crystal & symmetry & case & theory & remark & result \\
\hline
hexagonal GaN & - & Y dopant on a Ga site (Y_{Ga}), defect charge q = 0, orientation-averaged & r2SCAN + T-matrix and Boltzmann transport & this method missed its lab check & threshold defect concentration (lowering the lattice thermal conductivity at 300 K by 10%) 6.7e+18 cm⁻³; threshold defect concentration (lowering the lattice thermal conductivity at 300 K by 50%) 1.1e+20 cm⁻³ \\
3C-CSi & F-43m, no. 216 & Ir dopant on a Si site (Ir_{Si}), charge state +1, free-carrier scattering neglected & r2SCAN + T-matrix and Boltzmann transport & this method missed its lab check on dopants that give free carriers; the defect's scattering is probably a little low & threshold defect concentration (lowering the lattice thermal conductivity at 300 K by 10%) 1.8e+18 cm⁻³; threshold defect concentration (lowering the lattice thermal conductivity at 300 K by 50%) 4.2e+19 cm⁻³ \\
zinc-blende AsGa & - & Ru dopant on a Ga site (Ru_{Ga}), charge state +1, free-carrier scattering neglected & PBEsol (partly with r2SCAN force constants) + T-matrix and Boltzmann transport & the same calculation in r2SCAN missed its lab check on dopants that give free carriers; the defect's scattering is probably a little low; from a small supercell, whose images affect the defect strongly & threshold defect concentration (lowering the lattice thermal conductivity at 300 K by 10%) 4.6e+19 cm⁻³; threshold defect concentration (lowering the lattice thermal conductivity at 300 K by 50%) 7.5e+20 cm⁻³ \\
C & Fd-3m, no. 227 & Mg interstitial (Mg_{i}), charge state +2, free-carrier scattering neglected & r2SCAN + T-matrix and Boltzmann transport & this method missed its lab check on dopants that give free carriers & threshold defect concentration (lowering the lattice thermal conductivity at 300 K by 10%) 1.2e+18 cm⁻³; threshold defect concentration (lowering the lattice thermal conductivity at 300 K by 50%) 1.6e+19 cm⁻³ \\
zinc-blende InAs & F-43m & Ca on In's site, charge -1, no free-carrier scattering & r2SCAN + T-matrix and Boltzmann transport & this method missed its lab check on dopants that give free carriers; the defect's scattering is probably a little low; the host's gap nearly or wholly closes in this functional & threshold defect concentration (lowering the lattice thermal conductivity at 300 K by 10%) 3.9e+18 cm⁻³; threshold defect concentration (lowering the lattice thermal conductivity at 300 K by 50%) 8.2e+19 cm⁻³ \\
rutile O2Sn & P42/mnm, no. 136 & Ga dopant on a Sn site (Ga_{Sn}), q = -1, w/o free-carrier scattering, directional avg. & PBEsol (partly with r2SCAN force constants) + T-matrix and Boltzmann transport & the same calculation in r2SCAN missed its lab check on dopants that give free carriers; the defect's scattering is probably a little low & threshold defect concentration (lowering the lattice thermal conductivity at 300 K by 10%) 1.3e+20 cm⁻³ \\
periclase (MgO) & - & Au dopant on a Mg site (Au_{Mg}), defect charge +1, spin moment 2 μB, phonon-electron scattering not included & r2SCAN + T-matrix and Boltzmann transport & this method missed its lab check on dopants that give free carriers; the defect's scattering is probably a little low; leaves out scattering by the defect's spin or reorientation & threshold defect concentration (lowering the lattice thermal conductivity at 300 K by 10%) 1.7e+19 cm⁻³; threshold defect concentration (lowering the lattice thermal conductivity at 300 K by 50%) 2.8e+20 cm⁻³ \\
diamond-cubic Ge & - & Zn interstitial (Zn_{i}), charge state q = 0 & PBEsol (partly with r2SCAN force constants) + T-matrix and Boltzmann transport & the same calculation in r2SCAN missed its lab check; from a small supercell, whose images affect the defect strongly; the host's gap nearly or wholly closes in this functional; sensitive to a small gap between the defect's levels & threshold defect concentration (lowering the lattice thermal conductivity at 300 K by 10%) 1.1e+19 cm⁻³; threshold defect concentration (lowering the lattice thermal conductivity at 300 K by 50%) 2.3e+20 cm⁻³ \\
zinc-blende BN & - & Cl dopant on a N site (Cl_{N}), charge state +2, free-carrier scattering neglected & HSE06 (partly with r2SCAN force constants) + T-matrix and Boltzmann transport & the same calculation in r2SCAN missed its lab check on dopants that give free carriers; the defect's scattering is probably a little low; from a small supercell, whose images affect the defect strongly & threshold defect concentration (lowering the lattice thermal conductivity at 300 K by 10%) 6.3e+18 cm⁻³; threshold defect concentration (lowering the lattice thermal conductivity at 300 K by 50%) 1.2e+20 cm⁻³ \\
wurtzite AlN & P63mc, no. 186 & Pt dopant on an Al site (Pt_{Al}), neutral defect with 3 unpaired electrons, directionally averaged & HSE06 (partly with r2SCAN force constants) + T-matrix and Boltzmann transport & the same calculation in r2SCAN missed its lab check; leaves out scattering by the defect's spin or reorientation & threshold defect concentration (lowering the lattice thermal conductivity at 300 K by 10%) 2.1e+18 cm⁻³; threshold defect concentration (lowering the lattice thermal conductivity at 300 K by 50%) 4.7e+19 cm⁻³ \\
α-Al2O3 & - & V_Al, q = -3, w/o free-carrier scattering, directional avg. & HSE06 (partly with r2SCAN force constants) + T-matrix and Boltzmann transport & the same calculation in r2SCAN missed its lab check on dopants that give free carriers; the defect's scattering is probably a little low; the change in the bonds probably reaches beyond the atoms calculated; a lower structure may have been missed; this charge state may not be the stable one & threshold defect concentration (lowering the lattice thermal conductivity at 300 K by 10%) 2.9e+19 cm⁻³; threshold defect concentration (lowering the lattice thermal conductivity at 300 K by 50%) 4.9e+20 cm⁻³ \\
zinc-blende GeSi & - & Sb dopant on a Ge site (Sb_{Ge}), ordered host, defect in charge state +1, excluding free-carrier scattering & PBEsol (partly with r2SCAN force constants) + T-matrix and Boltzmann transport & the same calculation in r2SCAN missed its lab check on dopants that give free carriers; the real, disordered material conducts heat much less well & threshold defect concentration (lowering the lattice thermal conductivity at 300 K by 10%) 1.3e+19 cm⁻³; threshold defect concentration (lowering the lattice thermal conductivity at 300 K by 50%) 2.1e+20 cm⁻³ \\